Calculated properties

Compound; System; Method; Remark; Relative energy (polar Pca2_1 phase = 0) [meV per formula unit]
tetragonal (P42/nmc) Hf0.5Zr0.5O2 with N on 1.56% of the anion sites and F on 1.56% of the anion sites; stress-free, one quasi-random Hf16Zr16O62NF cell; HSE06 on r²SCAN+rVV10 geometries; the same calculation in r2SCAN+rVV10 missed its lab check; 56.4
t-Hf0.75Zr0.25O2 (space group P42/nmc) with uncompensated vacancies on 6.25% of the O sublattice; fully relaxed, single Hf24Zr8O60 SQS; DFT-LDA; the same calculation in r2SCAN+rVV10 missed its lab check; 40.1
Gd,Si-codoped t-HfO2 (P42/nmc) with 12.5% Gd and 6.25% Si on the cation sublattice and 3.12% of O sites vacant for charge compensation; fully relaxed, single Hf26Gd4Si2O62 SQS; r²SCAN+rVV10; "this method missed its lab check; the polar phase is strongly distorted; the tetragonal cell is distorted, and is tetragonal only on average"; -66.7
non-polar orthorhombic (Pbcn) HfO2 with La on 12.5% of the cation sites and compensating vacancies on 3.12% of the O sites, with the dopants clustered on neighbouring sites; supercell of Hf28La4O62, σij = 0 for all components; r2SCAN meta-GGA; "not checked against measurements; the polar phase is strongly distorted"; 41.5
HfO2:Sr,W (6.25 and 6.25 cat%, respectively) in the monoclinic P21/c phase; fully relaxed, single Hf28Sr2W2O64 SQS; r2SCAN meta-GGA; not checked against measurements; -40.1
yttrium-doped Hf0.25Zr0.75O2, antipolar orthorhombic phase (Pbca), 12.5% of cation sites doped, 3.12% of oxygen sites vacant as compensation; fully relaxed, single Zr21Hf7Y4O62 SQS; DFT (PBEsol); "not checked against measurements; a more distorted form of the stress-free polar phase is lower"; -17.7
monoclinic (P21/c) ZrO2 with Tb on 6.25% of the cation sites and compensating vacancies on 1.56% of the O sites; stress-free, one quasi-random Zr30Tb2O63 cell; DFT-LDA; not checked against measurements; -28.1
tetragonal ZrO2:Sr,Nb (P42/nmc, 6.25% Sr and 12.5% Nb relative to all cations); fully relaxed, single Zr26Nb4Sr2O64 SQS; DFT (PBEsol); "the same calculation in r2SCAN+rVV10 missed its lab check; the tetragonal cell is distorted, and is tetragonal only on average"; 5.9
monoclinic (P21/c) HfO2 with La on 12.5% of the cation sites, Si on 6.25% of the cation sites and compensating vacancies on 3.12% of the O sites; stress-free, one quasi-random Hf26La4Si2O62 cell; DFT (PBEsol); "not checked against measurements; a more distorted form of the stress-free monoclinic phase is lower"; 3.1
tetragonal (P42/nmc) HfO2 with Gd on 6.25% of the cation sites and F on 3.12% of the anion sites; stress-free, one quasi-random Hf30Gd2O62F2 cell; DFT-LDA; the same calculation in r2SCAN+rVV10 missed its lab check; 57.7
monoclinic (P21/c) Hf0.5Zr0.5O2 with La on 6.25% of cation sites and Cl on 3.12% of anion sites; fully relaxed, single Hf15Zr15La2O62Cl2 SQS; DFT-LDA; not checked against measurements; -39.1
Y-doped monoclinic Hf0.25Zr0.75O2 (P21/c) with Y on 6.25% of cation sites and charge-compensating vacancies on 1.56% of O sites; fully relaxed, single Zr23Hf7Y2O63 SQS; r²SCAN+rVV10; not checked against measurements; -27.6